Calculated properties

According to DFT (PBEsol), TiZnLu2O6 (space group R-3) has an E_form of -2.96 eV per atom.

At the DFT (PBEsol) level, Sc2ZnSSe3 (space group P1) shows an arithmetic mean of the Voigt and Reuss shear moduli of 8.67 GPa, a Hill Young's modulus EH of 23.48 GPa, a maximum zone-centre vibrational frequency of the computational cell of 339.2 cm^-1, an isotropic Poisson ratio (VRH) of 0.355, a polycrystalline longitudinal sound velocity of 3.166 km/s and a speed of sound (shear waves, polycrystal) of 1.500 km/s.

At the DFT (PBEsol) level, NbYO4 (space group P2/c) shows a mh* (harmonic average over directions) of 1.721 m_0, an arithmetic mean of the Voigt and Reuss shear moduli of 69.51 GPa, a Hill Young's modulus EH of 182.3 GPa, a maximum zone-centre vibrational frequency of the computational cell of 792.8 cm^-1, an isotropic Poisson ratio (VRH) of 0.311 and a polycrystalline longitudinal sound velocity of 6.693 km/s.

According to DFT (PBEsol), In7As2Sb5 (space group R3m) has an E_form of -0.09 eV per atom.

According to DFT (PBEsol), AlS (space group Pnnm) has a calculated bandgap energy of 1.75 eV.

At the hybrid DFT (HSE06) level, AuTi3 (space group P4/mmm) (+2% biaxial strain in (001), no Poisson relaxation) (remark: without LO-TO splitting) shows a top zone-centre optical mode of 247 cm^-1.

According to hybrid DFT (HSE06), CsSbCl6 (space group R-3) (biaxial ε∥ = +2.4%, (0001) plane) has a calculated bandgap energy of 3.32 eV.

At the r2SCAN+D3(BJ) level, Ga2CdSe4 (space group P-42m) shows an E_form of -0.71 eV per atom.

According to SCAN+rVV10, Au2Hf (space group I4/mmm) has an E_form of -0.79 eV per atom.

According to hybrid DFT (HSE06), SnCuCa (space group P4/nmm) has a D(E) averaged from about 0.2 eV below to about 0.2 eV above EF of 0.433 states/eV per atom.

At the r2SCAN+rVV10 level, Zn4BeS2Se3 (space group R3m) shows a calculated bandgap energy of 2.26 eV.

At the DFT (r2SCAN) level, Tl4CdSb4Se (space group R3m) shows an E_form of -0.05 eV per atom.

At the GAM level, LiSrP (space group P4/nmm) shows an arithmetic mean of the Voigt and Reuss shear moduli of 29.14 GPa, a Hill Young's modulus EH of 70.67 GPa, a single-crystal elastic constant C11 of 86.06 GPa, a single-crystal elastic constant C12 of 19.36 GPa and a single-crystal elastic constant C13 of 26.24 GPa.

According to DFT-LDA, BiSc3Se4Cl4 (space group Cm) (remark: doubtful: it includes the strain energy of another functional's geometry) has an E_form of -1.73 eV per atom.

According to DFT (PBEsol), Ga2InP3 (space group Cmc2_1) (biaxial ε∥ = -1.2%, (100) plane) has a calculated bandgap energy of 1.11 eV.

At the PET-MAD-S 1.6 (machine-learned potential) level, Sn4ZrY (space group F-43m) shows an average volume per atom of 25.0 Å^3/atom.